Relaxed structures from a DFT study of an O vacancy near the interface of GeO2 on Ge(110)

They can include metastable forms and reference structures, such as a clean host or a free molecule. Learned potentials proposed many of the starting structures, and made any amorphous part.

A periodic cell (Ge127H4O70, charge +2), relaxed in HSE06:
201
Lattice="11.3532 0 0 0 12.0419 0 -0.2367 0.3268 27.2834" pbc="T T T"
Ge 2.766 2.146 0.727
Ge 8.459 6.183 0.714
Ge 2.695 10.154 0.738
Ge 2.635 6.199 0.766
Ge 8.46 10.16 0.833
Ge 1.338 0.176 0.878
Ge 7.174 0.182 0.915
Ge 7.243 4.04 0.914
Ge 1.325 4.118 0.889
Ge 8.693 2.038 0.965
Ge 1.231 8.195 0.992
Ge 7.062 8.189 0.996
Ge 4.258 2.163 2.717
Ge 4.242 6.135 2.719
Ge 5.586 0.109 2.773
Ge 9.882 6.161 2.792
Ge 4.169 10.139 2.771
Ge -0.001 0.088 2.933
Ge 5.72 4.14 2.851
Ge -0.003 4.184 2.939
Ge 5.628 8.153 2.949
Ge 9.851 10.177 2.863
Ge 10.026 2.142 2.966
Ge 11.266 8.183 3.01
Ge 7.025 0.12 4.793
Ge 2.825 2.135 4.761
Ge 2.854 6.138 4.795
Ge 8.474 6.142 4.833
Ge 2.825 10.134 4.836
Ge 1.436 0.1 4.895
Ge 8.468 2.121 4.853
Ge 7.062 4.137 4.89
Ge 1.43 4.153 4.898
Ge 1.411 8.131 4.922
Ge 7.05 8.142 4.94
Ge 8.447 10.166 4.859
Ge 5.633 0.118 6.812
Ge 4.216 2.123 6.803
Ge 9.908 2.114 6.842
Ge 4.242 6.134 6.84
Ge 4.24 10.134 6.842
Ge 9.9 10.141 6.84
Ge -0.03 0.107 6.872
Ge -0.031 4.129 6.873
Ge 5.644 4.124 6.88
Ge 9.898 6.128 6.853
Ge -0.037 8.13 6.891
Ge 5.654 8.133 6.949
Ge 2.781 2.114 8.812
Ge 8.496 2.11 8.838
Ge 2.806 6.127 8.842
Ge 2.789 10.124 8.828
Ge 8.487 10.127 8.848
Ge 7.08 12.144 8.794
Ge 1.377 4.132 8.883
Ge 7.078 4.112 8.871
Ge 8.496 6.12 8.889
Ge 1.376 8.113 8.884
Ge 1.378 12.138 8.883
Ge 7.076 8.116 8.955
Ge 4.221 2.097 10.796
Ge 9.92 2.134 10.833
Ge 5.63 4.106 10.845
Ge 4.245 10.1 10.795
Ge 9.912 10.096 10.841
Ge 5.625 12.122 10.757
Ge -0.034 4.143 10.9
Ge 4.22 6.101 10.861
Ge 9.864 6.128 10.946
Ge -0.013 8.107 10.907
Ge -0.06 12.129 10.891
Ge 5.652 8.102 10.98
Ge 8.417 2.127 12.75
Ge 7.14 12.107 12.661
Ge 2.788 2.081 12.791
Ge 2.898 10.119 12.819
Ge 8.499 10.073 12.828
Ge 1.441 12.082 12.849
Ge 1.369 4.083 12.919
Ge 6.946 4.114 12.904
Ge 2.838 6.08 12.896
Ge 1.468 8.106 12.879
Ge 8.4 6.107 12.973
Ge 6.99 8.144 13.092
Ge 5.838 0.228 14.665
Ge 9.799 1.969 14.74
Ge 11.224 12.014 14.731
Ge 4.211 2.04 14.765
Ge -0.004 8.029 14.827
Ge 9.895 9.973 14.825
Ge 4.313 10.353 14.822
Ge 11.203 3.971 14.878
Ge 5.491 4.119 14.93
Ge 9.903 6.055 14.934
Ge 4.167 6.216 14.988
Ge 5.518 8.257 15.202
H 8.98 9.922 16.046
O 2.997 10.727 16.001
O 7.004 0.288 16.056
O 6.757 3.818 16.15
O 3.132 1.639 16.156
O 2.987 6.205 16.323
O 0.835 3.769 16.352
O 0.815 8.131 16.409
O 8.995 6.289 16.456
O 0.728 12.133 16.523
Ge 8.432 1.187 16.6
Ge 2.567 12.187 16.792
O 6.162 8.223 16.872
H 6.259 11.456 17.203
Ge 2.045 7.298 17.293
O 9.377 11.914 17.394
O 5.585 10.936 17.689
Ge 6.939 3.556 17.862
Ge 10.944 0.293 17.964
O 7.982 2.172 17.97
Ge 0.25 3.533 17.969
Ge 9.117 5.786 18.117
O 2.948 8.561 18.076
Ge 6.107 9.369 18.211
O 10.9 1.976 18.25
O 10.348 4.619 18.408
O 2.736 0.24 18.505
O 7.617 4.995 18.561
O 1.353 6.331 18.562
O 5.462 3.097 18.662
O 7.711 9.323 18.907
O 1.579 3.592 19.07
O 9.445 7.121 19.193
O 0.206 11.4 19.277
O 3.849 5.205 19.497
Ge 2.108 5.155 19.606
O 5.1 9.068 19.605
Ge 3.4 8.829 19.738
Ge 1.848 11.639 19.87
Ge 8.249 8.089 20.009
Ge 4.809 3.875 20.069
O 6.928 7.029 20.406
O 2.508 10.156 20.434
O 3.152 7.552 20.872
O 3.742 2.902 21.023
O 6.13 4.339 21.089
O 7.423 0.658 21.221
O 1.864 0.766 21.15
O 1.523 5.39 21.226
O 8.794 8.837 21.498
Ge 6.654 5.884 21.661
O 4.487 12.298 21.808
Ge 3.246 1.51 21.897
Ge 1.993 6.884 21.978
Ge 6.118 11.89 22.073
O 0.607 7.921 22.166
O 6.31 10.19 22.155
O 8.358 3.082 22.427
Ge 8.226 1.402 22.596
O 5.341 6.543 22.604
O 8.073 5.721 22.686
Ge 7.773 9.404 22.798
O 9.809 0.893 23.02
O 0.045 10.543 23.039
O 2.83 1.858 23.54
O 2.692 6.482 23.522
O 6.73 0.753 23.615
Ge 8.553 4.341 23.631
Ge 0.292 8.904 23.559
O 8.557 10.675 23.658
Ge 10.119 11.415 23.825
O 7.222 8.216 23.912
Ge 5.689 7.394 24.07
O 10.184 4.507 24.185
O 4.571 3.817 24.408
O 10.179 8.396 24.398
O 4.442 8.533 24.531
H 4.366 0.699 24.67
O 1.599 8.739 24.724
Ge 3.035 3.064 24.801
O 1.745 4.244 24.812
O 7.416 3.892 24.874
Ge 2.045 7.048 25.03
Ge 5.732 0.344 25.183
O 0.166 2.141 25.151
Ge 0.065 3.895 25.266
O 5.943 6.24 25.33
O 6.009 10.676 25.346
Ge 5.846 4.513 25.368
O 0.44 6.393 25.447
O 10.478 11.632 25.494
Ge 10.454 7.474 25.871
Ge 4.787 9.551 25.92
O 3.216 2.279 26.35
Ge 10.865 1.07 26.386
O 9.071 6.583 26.404
O 3.09 6.737 26.377
O 3.462 10.506 26.52
O 6.29 1.113 26.601
O 9.35 1.882 26.773
H 9.103 10.442 26.876
O 5.654 4.125 27.039
O -0.226 4.253 26.956
O 5.464 8.52 27.118
O 10.962 8.557 27.132

A periodic cell (Ge127H4O70, charge +1, net moment 1 μB), relaxed in HSE06:
201
Lattice="11.3532 0 0 0 12.0419 0 -0.2367 0.3268 27.2834" pbc="T T T"
Ge 2.764 2.119 0.71
Ge 1.333 0.138 0.842
Ge 8.488 6.141 0.753
Ge 2.613 6.186 0.772
Ge 2.664 10.084 0.819
Ge 8.401 10.126 0.807
Ge 7.083 0.126 0.936
Ge 7.277 3.993 0.854
Ge 1.319 4.091 0.89
Ge 8.655 1.957 0.972
Ge 7.066 8.113 1.048
Ge 1.189 8.155 1.057
Ge 4.249 2.126 2.714
Ge 4.234 6.11 2.717
Ge 5.586 0.078 2.849
Ge 5.715 4.106 2.789
Ge 9.878 6.108 2.834
Ge 4.169 10.111 2.823
Ge 9.817 10.148 2.842
Ge -0.002 0.046 2.914
Ge -0.013 4.13 2.944
Ge 10.004 2.086 2.967
Ge 5.625 8.122 2.993
Ge 11.221 8.146 3.056
Ge 2.82 2.104 4.763
Ge 2.841 6.104 4.795
Ge 1.423 0.069 4.892
Ge 7.018 0.093 4.85
Ge 8.461 2.092 4.868
Ge 1.419 4.114 4.904
Ge 7.04 4.101 4.859
Ge 8.456 6.103 4.854
Ge 1.397 8.099 4.942
Ge 2.812 10.103 4.869
Ge 8.443 10.143 4.867
Ge 7.048 8.116 4.973
Ge 4.204 2.095 6.812
Ge 4.231 6.109 6.842
Ge 9.896 10.117 6.849
Ge -0.037 0.086 6.875
Ge 5.624 0.094 6.855
Ge 9.899 2.093 6.857
Ge -0.036 4.105 6.883
Ge 5.635 4.096 6.866
Ge 9.887 6.1 6.867
Ge -0.046 8.102 6.911
Ge 4.229 10.11 6.869
Ge 5.644 8.109 6.972
Ge 2.774 2.095 8.822
Ge 2.779 10.106 8.85
Ge 7.074 12.125 8.827
Ge 8.489 2.092 8.854
Ge 1.372 4.114 8.891
Ge 7.066 4.092 8.867
Ge 2.803 6.107 8.851
Ge 8.488 6.099 8.9
Ge 1.369 8.093 8.902
Ge 8.482 10.107 8.861
Ge 1.368 12.12 8.891
Ge 7.068 8.096 8.973
Ge 4.213 2.083 10.806
Ge 9.912 2.121 10.85
Ge 5.624 4.091 10.849
Ge 4.237 10.09 10.813
Ge 5.622 12.11 10.789
Ge -0.04 4.128 10.905
Ge 4.215 6.089 10.871
Ge -0.018 8.094 10.923
Ge 9.906 10.083 10.856
Ge -0.065 12.117 10.904
Ge 9.857 6.113 10.954
Ge 5.645 8.092 10.996
Ge 7.14 12.104 12.692
Ge 2.785 2.071 12.801
Ge 8.421 2.123 12.776
Ge 2.902 10.114 12.84
Ge 8.496 10.069 12.845
Ge 1.361 4.072 12.919
Ge 6.938 4.105 12.912
Ge 2.828 6.068 12.902
Ge 1.467 8.102 12.892
Ge 1.435 12.073 12.865
Ge 8.389 6.101 12.974
Ge 6.986 8.139 13.102
Ge 5.847 0.229 14.7
Ge 4.21 2.035 14.774
Ge 9.797 1.977 14.776
Ge -0.009 8.034 14.835
Ge 9.892 9.98 14.844
Ge 4.322 10.35 14.844
Ge 11.222 12.021 14.755
Ge 11.197 3.988 14.876
Ge 5.485 4.116 14.943
Ge 9.892 6.067 14.927
Ge 4.154 6.213 14.991
Ge 5.509 8.241 15.203
O 2.971 10.725 15.98
O 7.004 0.308 16.097
O 3.117 1.633 16.15
H 8.984 9.934 16.07
O 6.756 3.808 16.155
O 0.853 3.845 16.338
O 2.988 6.237 16.331
O 8.979 6.314 16.439
O 0.798 8.131 16.419
O 0.73 12.127 16.542
Ge 8.433 1.205 16.646
Ge 2.571 12.178 16.801
O 6.114 8.162 16.882
H 6.218 11.433 17.211
Ge 2.036 7.315 17.311
O 9.388 11.939 17.443
O 5.508 10.865 17.573
Ge 6.928 3.583 17.878
Ge 10.963 0.34 17.985
O 7.97 2.196 18.009
Ge 0.26 3.599 17.953
Ge 9.108 5.835 18.11
O 2.904 8.598 18.098
O 10.882 2.039 18.155
Ge 6.064 9.342 18.196
O 10.336 4.66 18.389
O 2.768 0.245 18.504
O 7.613 5.032 18.544
O 1.346 6.325 18.558
O 5.44 3.144 18.66
O 7.686 9.354 18.835
O 1.577 3.615 19.063
O 9.446 7.189 19.156
O 0.234 11.508 19.332
O 3.857 5.262 19.479
Ge 2.122 5.172 19.622
O 5.082 9.047 19.603
Ge 3.377 8.855 19.762
Ge 1.897 11.704 19.911
Ge 8.245 8.16 19.978
Ge 4.811 3.93 20.083
O 6.947 7.064 20.343
O 2.51 10.195 20.458
O 3.096 7.573 20.877
O 3.668 3.06 21.042
O 6.176 4.373 21.053
O 1.941 0.84 21.166
O 1.497 5.404 21.223
O 7.443 0.923 21.373
O 8.756 8.963 21.438
Ge 9.057 1.618 21.548
Ge 6.704 5.925 21.616
O 4.644 0.487 21.713
Ge 3.332 1.599 21.915
O 8.897 3.304 21.971
Ge 1.945 6.898 21.992
O 0.547 7.911 22.186
O 6.329 10.45 22.151
Ge 6.235 12.189 22.347
O 5.377 6.579 22.546
O 8.12 5.773 22.63
Ge 7.728 9.574 22.733
O 10.038 1.008 22.884
O 0.03 10.546 22.996
Ge 8.689 4.29 23.38
O 2.664 6.485 23.52
O 2.853 1.911 23.552
Ge 0.251 8.931 23.566
O 8.576 10.788 23.611
Ge 10.13 11.539 23.71
O 7.226 8.323 23.811
O 6.359 0.745 23.981
Ge 5.777 7.385 24.025
O 10.205 4.564 24.201
O 4.569 3.911 24.354
O 10.162 8.41 24.433
O 7.447 3.733 24.483
O 4.469 8.406 24.588
O 1.592 8.76 24.696
Ge 3.074 3.121 24.797
O 1.761 4.279 24.847
Ge 2.046 7.079 25.029
H 3.962 12.26 25.044
O 0.183 2.171 25.174
Ge 6.006 4.45 25.177
O 6.171 6.181 25.207
Ge 0.075 3.921 25.264
Ge 5.435 12.178 25.347
O 10.48 11.675 25.401
O 0.453 6.424 25.494
O 5.979 10.522 25.629
Ge 10.456 7.494 25.895
Ge 4.769 9.339 26.045
Ge 10.855 1.059 26.351
O 3.249 2.345 26.354
O 3.076 6.78 26.399
O 9.092 6.591 26.455
O 3.384 10.234 26.605
O 5.902 0.97 26.799
O 9.345 1.841 26.801
O 5.842 4.044 26.852
H 9.05 10.425 26.852
O -0.232 4.263 26.962
O 5.435 8.272 27.224
O 10.96 8.582 27.161

A periodic cell (Ge127H4O70), relaxed in HSE06:
201
Lattice="11.3532 0 0 0 12.0419 0 -0.2367 0.3268 27.2834" pbc="T T T"
Ge 2.769 2.099 0.681
Ge 1.339 0.113 0.813
Ge 7.296 3.962 0.827
Ge 8.497 6.114 0.751
Ge 2.609 6.155 0.768
Ge 2.678 10.056 0.801
Ge 8.411 10.102 0.812
Ge 7.088 0.1 0.929
Ge 1.305 4.062 0.853
Ge 8.666 1.929 0.98
Ge 7.077 8.087 1.048
Ge 1.196 8.131 1.054
Ge 4.241 2.11 2.702
Ge 4.228 6.09 2.713
Ge 5.588 0.065 2.844
Ge 5.715 4.088 2.757
Ge 9.882 6.09 2.833
Ge 4.169 10.097 2.818
Ge 9.821 10.132 2.848
Ge -0.012 4.107 2.926
Ge 0.012 12.067 2.898
Ge 10.009 2.059 2.975
Ge 5.624 8.104 2.986
Ge 11.226 8.13 3.054
Ge 2.82 2.093 4.762
Ge 7.034 4.09 4.839
Ge 2.838 6.092 4.796
Ge 7.011 0.084 4.856
Ge 8.46 2.081 4.876
Ge 1.413 4.101 4.898
Ge 8.455 6.091 4.854
Ge 1.395 8.09 4.946
Ge 2.815 10.091 4.87
Ge 8.44 10.133 4.873
Ge 1.423 12.099 4.884
Ge 7.043 8.104 4.973
Ge 4.197 2.093 6.82
Ge 4.222 6.103 6.847
Ge -0.043 0.083 6.865
Ge 5.619 0.091 6.867
Ge 9.89 2.09 6.873
Ge -0.039 4.099 6.889
Ge 5.632 4.092 6.855
Ge 9.881 6.095 6.874
Ge -0.052 8.1 6.916
Ge 4.225 10.105 6.878
Ge 9.885 10.114 6.862
Ge 5.641 8.102 6.978
Ge 2.767 2.095 8.837
Ge 7.063 12.13 8.848
Ge 8.482 2.097 8.88
Ge 1.36 4.115 8.911
Ge 7.057 4.097 8.862
Ge 2.792 6.111 8.859
Ge 8.484 6.101 8.912
Ge 1.358 8.099 8.911
Ge 2.773 10.111 8.862
Ge 8.47 10.111 8.881
Ge 1.354 12.123 8.881
Ge 7.058 8.095 8.986
Ge 4.201 2.091 10.831
Ge 5.609 4.102 10.839
Ge 4.226 10.1 10.835
Ge 5.615 12.119 10.817
Ge 9.896 2.127 10.887
Ge -0.05 4.131 10.937
Ge 4.196 6.099 10.884
Ge -0.033 8.113 10.933
Ge 9.886 10.098 10.882
Ge -0.071 12.126 10.889
Ge 9.85 6.123 10.973
Ge 5.633 8.102 11.013
Ge 7.134 12.119 12.724
Ge 2.772 2.07 12.831
Ge 8.412 2.136 12.834
Ge 1.402 12.085 12.843
Ge 6.925 4.118 12.894
Ge 2.78 6.093 12.903
Ge 1.45 8.146 12.902
Ge 8.492 10.085 12.896
Ge 2.904 10.152 12.869
Ge 1.341 4.069 12.968
Ge 8.367 6.119 12.988
Ge 6.967 8.16 13.13
Ge 5.864 0.28 14.748
Ge 9.78 1.923 14.838
Ge 4.198 2.053 14.821
Ge -0.04 8.07 14.841
Ge -0.07 12.055 14.792
Ge 11.149 3.958 14.926
Ge 5.44 4.161 14.891
Ge 9.904 6.072 14.917
Ge 9.91 10.054 14.885
Ge 4.314 10.419 14.905
Ge 4.117 6.246 14.973
Ge 5.462 8.281 15.228
O 2.991 10.778 16.029
O 6.739 3.976 16.094
H 9.024 10.063 16.135
O 6.997 0.406 16.158
O 3.207 1.67 16.247
O 2.95 6.212 16.317
O 0.736 0.218 16.359
O 0.741 3.897 16.433
O 0.788 8.132 16.413
O 9.043 6.355 16.455
Ge 2.423 0.203 16.78
Ge 8.453 1.224 16.79
O 6.05 8.174 16.915
H 6.231 11.476 17.222
Ge 2.018 7.305 17.301
O 5.503 10.897 17.531
Ge 6.886 3.749 17.811
O 8.01 2.446 17.982
Ge 0.152 3.58 18.038
O 9.096 12.101 17.964
Ge 9.103 5.891 18.129
O 2.94 8.55 18.078
O 10.892 1.98 18.169
Ge 6.007 9.384 18.206
O 2.597 0.223 18.498
O 10.253 4.668 18.528
O 7.532 5.206 18.504
O 5.396 3.236 18.553
O 1.302 6.347 18.562
O 7.633 9.392 18.841
O 1.501 3.627 19.12
Ge 10.126 0.79 19.204
O 9.433 7.247 19.174
O 3.808 5.291 19.476
Ge 2.073 5.186 19.616
O 5.011 9.185 19.622
O -0.021 11.622 19.624
Ge 3.307 8.926 19.746
Ge 1.696 11.743 19.891
Ge 4.781 3.95 20.019
Ge 8.221 8.212 19.973
O 6.9 7.161 20.395
O 2.311 10.194 20.383
O 6.186 4.374 20.946
O 3.113 7.651 20.904
O 3.689 3.053 21.008
O 1.928 0.85 21.176
O 1.498 5.436 21.232
O 7.47 0.832 21.322
Ge 9.094 1.495 21.383
O 8.763 9.023 21.419
Ge 6.722 5.903 21.56
O 4.668 0.489 21.669
O 8.993 3.19 21.802
Ge 3.339 1.585 21.865
Ge 1.967 6.927 21.985
O 0.543 7.895 22.212
O 6.304 10.428 22.187
Ge 6.237 12.173 22.325
O 8.2 5.685 22.47
O 5.408 6.458 22.573
O 10.058 0.921 22.735
Ge 7.723 9.562 22.73
O 0.051 10.53 23.021
Ge 8.741 4.189 23.21
O 2.909 1.892 23.525
O 2.685 6.487 23.511
Ge 0.257 8.916 23.585
O 8.57 10.764 23.628
Ge 10.123 11.521 23.674
O 7.255 8.258 23.76
O 6.366 0.736 23.958
Ge 5.811 7.324 24.016
O 10.222 4.48 24.097
O 7.46 3.667 24.292
O 4.595 3.91 24.328
O 10.161 8.399 24.444
O 4.505 8.347 24.581
O 1.593 8.736 24.722
Ge 3.107 3.106 24.761
O 1.777 4.25 24.8
Ge 2.049 7.048 25.02
H 3.975 12.225 25.024
O 0.184 2.137 25.131
Ge 6.08 4.396 25.095
Ge 0.088 3.889 25.2
O 6.252 6.128 25.194
Ge 5.45 12.145 25.32
O 10.439 11.686 25.369
O 0.447 6.386 25.454
O 5.997 10.486 25.588
Ge 10.461 7.46 25.888
Ge 4.795 9.302 26.024
Ge 10.856 1.048 26.327
O 3.268 2.344 26.33
O 3.071 6.745 26.394
O 9.103 6.553 26.452
O 3.414 10.197 26.595
O 5.907 0.92 26.785
O 9.359 1.84 26.803
O 5.957 3.944 26.762
O -0.224 4.233 26.901
H 9.06 10.403 26.855
O 5.465 8.238 27.203
O 10.965 8.541 27.16
